Hf3As2 (space group Pnma, no. 62), r2SCAN structure, axes b < c < a | DFT-HSE06 | areal ballistic conductance for transport normal to the (111) plane: 0.220 ×10¹⁵ S/m²
Al3Ni (space group Pnma, no. 62) | LAK (remark: not checked against measurements) | areal ballistic conductance for transport normal to the (111) plane: 0.480 ×10¹⁵ S/m² | ⟨G/A⟩ in the ballistic limit, averaged over all plane normals: 0.486 ×10¹⁵ S/m²
B2 nickel beryllide | DFT-HSE06 (remark: not checked against measurements; the lattice has imaginary phonons at 295 K in one or more functionals) | areal ballistic conductance for transport normal to the (001) plane: 0.881 ×10¹⁵ S/m² | areal ballistic conductance for transport normal to the (110) plane: 0.814 ×10¹⁵ S/m² | areal ballistic conductance for transport normal to the (111) plane: 0.820 ×10¹⁵ S/m² | ⟨G/A⟩ in the ballistic limit, averaged over all plane normals: 0.833 ×10¹⁵ S/m²
Mg3Pd (space group P63cm), r2SCAN structure | DFT-r2SCAN | areal ballistic conductance for transport normal to the (0001) plane: 0.608 ×10¹⁵ S/m² | areal ballistic conductance for transport normal to the (10-10) plane: 0.553 ×10¹⁵ S/m² | areal ballistic conductance for transport normal to the (11-20) plane: 0.567 ×10¹⁵ S/m² | areal ballistic conductance for transport normal to the (10-11) plane: 0.595 ×10¹⁵ S/m²
HfCoAs (space group Pnma, no. 62), r2SCAN structure, axes b < a < c | LAK (remark: its Fermi surface is small, so slight doping could change this greatly) | areal ballistic conductance for transport normal to the (111) plane: 0.0463 ×10¹⁵ S/m²
Sc3P2 (space group Pnma), r2SCAN structure, axes b < a < c | DFT-HSE06 | areal ballistic conductance for transport normal to the (111) plane: 0.321 ×10¹⁵ S/m²
LuZn2 (space group Imma, no. 74), r2SCAN structure, axes a < b < c | DFT-HSE06 | areal ballistic conductance for transport normal to the (001) plane: 0.428 ×10¹⁵ S/m² | areal ballistic conductance for transport normal to the (100) plane: 0.574 ×10¹⁵ S/m² | areal ballistic conductance for transport normal to the (010) plane: 0.527 ×10¹⁵ S/m² | areal ballistic conductance for transport normal to the (110) plane: 0.576 ×10¹⁵ S/m² | areal ballistic conductance for transport normal to the (101) plane: 0.556 ×10¹⁵ S/m² | areal ballistic conductance for transport normal to the (011) plane: 0.506 ×10¹⁵ S/m²
CaGa (space group Cmcm, no. 63), r2SCAN structure, axes a < c < b | DFT-HSE06 (remark: the lattice has imaginary phonons at 295 K in one or more functionals) | areal ballistic conductance for transport normal to the (001) plane: 0.283 ×10¹⁵ S/m² | areal ballistic conductance for transport normal to the (100) plane: 0.608 ×10¹⁵ S/m² | areal ballistic conductance for transport normal to the (010) plane: 0.212 ×10¹⁵ S/m² | areal ballistic conductance for transport normal to the (110) plane: 0.585 ×10¹⁵ S/m² | areal ballistic conductance for transport normal to the (101) plane: 0.482 ×10¹⁵ S/m² | areal ballistic conductance for transport normal to the (011) plane: 0.297 ×10¹⁵ S/m²
YCu4In (space group F-43m, no. 216), r2SCAN structure | LAK (remark: its Fermi surface is small, so slight doping could change this greatly) | areal ballistic conductance for transport normal to the (001) plane: 0.0200 ×10¹⁵ S/m² | areal ballistic conductance for transport normal to the (110) plane: 0.0209 ×10¹⁵ S/m² | areal ballistic conductance for transport normal to the (111) plane: 0.0210 ×10¹⁵ S/m²
B2 LuAu (space group Pm-3m, no. 221), r2SCAN structure | DFT-HSE06 | areal ballistic conductance for transport normal to the (001) plane: 0.616 ×10¹⁵ S/m² | areal ballistic conductance for transport normal to the (110) plane: 0.703 ×10¹⁵ S/m² | areal ballistic conductance for transport normal to the (111) plane: 0.753 ×10¹⁵ S/m²
Li2AuGa (space group F-43m, no. 216) | DFT-HSE06 (remark: not checked against measurements) | areal ballistic conductance for transport normal to the (001) plane: 0.855 ×10¹⁵ S/m² | areal ballistic conductance for transport normal to the (110) plane: 0.830 ×10¹⁵ S/m² | areal ballistic conductance for transport normal to the (111) plane: 0.847 ×10¹⁵ S/m² | ⟨G/A⟩ in the ballistic limit, averaged over all plane normals: 0.843 ×10¹⁵ S/m²
LuCu2 (space group Imma), r2SCAN structure, axes a < b < c | DFT-PBEsol | areal ballistic conductance for transport normal to the (001) plane: 0.523 ×10¹⁵ S/m² | areal ballistic conductance for transport normal to the (100) plane: 0.747 ×10¹⁵ S/m² | areal ballistic conductance for transport normal to the (010) plane: 0.511 ×10¹⁵ S/m² | areal ballistic conductance for transport normal to the (110) plane: 0.733 ×10¹⁵ S/m² | areal ballistic conductance for transport normal to the (101) plane: 0.701 ×10¹⁵ S/m² | areal ballistic conductance for transport normal to the (011) plane: 0.521 ×10¹⁵ S/m²
V3CP (space group Cmcm, no. 63), r2SCAN structure, axes a < c < b | DFT-PBEsol | areal ballistic conductance for transport normal to the (111) plane: 0.709 ×10¹⁵ S/m²
β-MgPd3 | TASK (remark: not checked against measurements) | areal ballistic conductance for transport normal to the (001) plane: 0.794 ×10¹⁵ S/m² | areal ballistic conductance for transport normal to the (110) plane: 0.840 ×10¹⁵ S/m² | areal ballistic conductance for transport normal to the (111) plane: 0.843 ×10¹⁵ S/m² | ⟨G/A⟩ in the ballistic limit, averaged over all plane normals: 0.828 ×10¹⁵ S/m²
eta2-CuAl (space group C2/m) | RPBE (remark: not checked against measurements) | areal ballistic conductance for transport normal to the (001) plane: 0.616 ×10¹⁵ S/m² | areal ballistic conductance for transport normal to the (100) plane: 0.553 ×10¹⁵ S/m² | areal ballistic conductance for transport normal to the (010) plane: 0.629 ×10¹⁵ S/m² | areal ballistic conductance for transport normal to the (110) plane: 0.629 ×10¹⁵ S/m² | areal ballistic conductance for transport normal to the (101) plane: 0.583 ×10¹⁵ S/m² | areal ballistic conductance for transport normal to the (011) plane: 0.661 ×10¹⁵ S/m²
Ag3O (space group P-31m, no. 162), r2SCAN structure | LAK (remark: it has a gap, or nearly one, in some functional, so may be no metal) | areal ballistic conductance for transport normal to the (0001) plane: 0.0704 ×10¹⁵ S/m² | areal ballistic conductance for transport normal to the (10-10) plane: 0.0630 ×10¹⁵ S/m² | areal ballistic conductance for transport normal to the (11-20) plane: 0.0627 ×10¹⁵ S/m² | areal ballistic conductance for transport normal to the (10-11) plane: 0.0661 ×10¹⁵ S/m²
RhSn2 (space group Cmce, no. 64), r2SCAN structure, axes b < c < a | LAK | areal ballistic conductance for transport normal to the (111) plane: 0.364 ×10¹⁵ S/m²
Zr2Ag (space group I4/mmm, no. 139), r2SCAN structure | LAK | areal ballistic conductance for transport normal to the (001) plane: 0.412 ×10¹⁵ S/m² | areal ballistic conductance for transport normal to the (100) plane: 0.417 ×10¹⁵ S/m² | areal ballistic conductance for transport normal to the (110) plane: 0.397 ×10¹⁵ S/m² | areal ballistic conductance for transport normal to the (101) plane: 0.414 ×10¹⁵ S/m² | areal ballistic conductance for transport normal to the (111) plane: 0.402 ×10¹⁵ S/m²
LuIrSi (space group Pnma), r2SCAN structure, axes b < a < c | DFT-r2SCAN | areal ballistic conductance for transport normal to the (111) plane: 0.254 ×10¹⁵ S/m²
Al5Mo (space group R-3c, no. 167), r2SCAN structure | DFT-r2SCAN | areal ballistic conductance for transport normal to the (0001) plane: 0.378 ×10¹⁵ S/m² | areal ballistic conductance for transport normal to the (10-10) plane: 0.347 ×10¹⁵ S/m² | areal ballistic conductance for transport normal to the (11-20) plane: 0.342 ×10¹⁵ S/m² | areal ballistic conductance for transport normal to the (10-11) plane: 0.348 ×10¹⁵ S/m²
LaCoAl4 (space group Pmma, no. 51), r2SCAN structure, axes b < c < a | DFT-HSE06 | areal ballistic conductance for transport normal to the (111) plane: 0.0918 ×10¹⁵ S/m²
ScPtP (space group Pnma, no. 62), r2SCAN structure, axes b < a < c | DFT-r2SCAN (remark: its Fermi surface is small, so slight doping could change this greatly) | areal ballistic conductance for transport normal to the (111) plane: 0.0520 ×10¹⁵ S/m²
Ag5Pb2O6 (space group P-31m, no. 162), r2SCAN structure | DFT-HSE06 | areal ballistic conductance for transport normal to the (0001) plane: 0.121 ×10¹⁵ S/m² | areal ballistic conductance for transport normal to the (10-10) plane: 0.170 ×10¹⁵ S/m² | areal ballistic conductance for transport normal to the (11-20) plane: 0.170 ×10¹⁵ S/m² | areal ballistic conductance for transport normal to the (10-11) plane: 0.145 ×10¹⁵ S/m²
pentamagnesium digallide (space group Ibam, no. 72), r2SCAN structure, axes c < a < b | LAK | areal ballistic conductance for transport normal to the (001) plane: 0.496 ×10¹⁵ S/m² | areal ballistic conductance for transport normal to the (100) plane: 0.470 ×10¹⁵ S/m² | areal ballistic conductance for transport normal to the (010) plane: 0.503 ×10¹⁵ S/m² | areal ballistic conductance for transport normal to the (110) plane: 0.494 ×10¹⁵ S/m² | areal ballistic conductance for transport normal to the (101) plane: 0.499 ×10¹⁵ S/m² | areal ballistic conductance for transport normal to the (011) plane: 0.496 ×10¹⁵ S/m²
Y3Ir (space group Pnma, no. 62), r2SCAN structure, axes c < a < b | LAK | areal ballistic conductance for transport normal to the (001) plane: 0.260 ×10¹⁵ S/m² | areal ballistic conductance for transport normal to the (100) plane: 0.233 ×10¹⁵ S/m² | areal ballistic conductance for transport normal to the (010) plane: 0.240 ×10¹⁵ S/m² | areal ballistic conductance for transport normal to the (110) plane: 0.232 ×10¹⁵ S/m² | areal ballistic conductance for transport normal to the (101) plane: 0.245 ×10¹⁵ S/m² | areal ballistic conductance for transport normal to the (011) plane: 0.255 ×10¹⁵ S/m²
Zr6CoAs2 (space group P-62m), r2SCAN structure | LAK | areal ballistic conductance for transport normal to the (0001) plane: 0.770 ×10¹⁵ S/m² | areal ballistic conductance for transport normal to the (10-10) plane: 0.255 ×10¹⁵ S/m² | areal ballistic conductance for transport normal to the (11-20) plane: 0.257 ×10¹⁵ S/m² | areal ballistic conductance for transport normal to the (10-11) plane: 0.688 ×10¹⁵ S/m²
CaCu5-type SrCu5, r2SCAN structure | DFT-r2SCAN | areal ballistic conductance for transport normal to the (0001) plane: 0.852 ×10¹⁵ S/m² | areal ballistic conductance for transport normal to the (10-10) plane: 0.560 ×10¹⁵ S/m² | areal ballistic conductance for transport normal to the (11-20) plane: 0.584 ×10¹⁵ S/m² | areal ballistic conductance for transport normal to the (10-11) plane: 0.794 ×10¹⁵ S/m²
YIrSi3 (space group I4mm, no. 107), r2SCAN structure | DFT-PBEsol | areal ballistic conductance for transport normal to the (001) plane: 0.361 ×10¹⁵ S/m² | areal ballistic conductance for transport normal to the (100) plane: 0.357 ×10¹⁵ S/m² | areal ballistic conductance for transport normal to the (110) plane: 0.361 ×10¹⁵ S/m² | areal ballistic conductance for transport normal to the (101) plane: 0.373 ×10¹⁵ S/m² | areal ballistic conductance for transport normal to the (111) plane: 0.364 ×10¹⁵ S/m²
TaIr (space group Pmma), r2SCAN structure, axes b < c < a | r²SCAN with spin–orbit coupling | areal ballistic conductance for transport normal to the (111) plane: 0.938 ×10¹⁵ S/m²
C40 tantalum digermanide, r2SCAN structure | LAK | areal ballistic conductance for transport normal to the (0001) plane: 0.383 ×10¹⁵ S/m² | areal ballistic conductance for transport normal to the (10-10) plane: 0.428 ×10¹⁵ S/m² | areal ballistic conductance for transport normal to the (11-20) plane: 0.445 ×10¹⁵ S/m² | areal ballistic conductance for transport normal to the (10-11) plane: 0.439 ×10¹⁵ S/m²
LaMgAg (space group P-62m, no. 189), r2SCAN structure | DFT-r2SCAN | areal ballistic conductance for transport normal to the (0001) plane: 0.578 ×10¹⁵ S/m² | areal ballistic conductance for transport normal to the (10-10) plane: 0.368 ×10¹⁵ S/m² | areal ballistic conductance for transport normal to the (11-20) plane: 0.374 ×10¹⁵ S/m² | areal ballistic conductance for transport normal to the (10-11) plane: 0.538 ×10¹⁵ S/m²
ZrNiGa (space group P-62m), r2SCAN structure | r²SCAN with spin–orbit coupling | areal ballistic conductance for transport normal to the (0001) plane: 0.573 ×10¹⁵ S/m² | areal ballistic conductance for transport normal to the (10-10) plane: 0.0843 ×10¹⁵ S/m² | areal ballistic conductance for transport normal to the (11-20) plane: 0.0852 ×10¹⁵ S/m² | areal ballistic conductance for transport normal to the (10-11) plane: 0.495 ×10¹⁵ S/m²